DFT results

compound & system & theory & remark & nuclear quadrupole coupling constant C_Q of ¹⁷O [MHz] \\
\hline
amorphous InGaZnO4 (cooled at 270 K/ps) & O atom (bonded to 1 In and 2 Ga at 1.85 to 2.12 Å), defect-free, quenched sample 2 & HSE06 on r2SCAN geometries & such values missed their lab check; a learned potential made the glass & 5.79 \\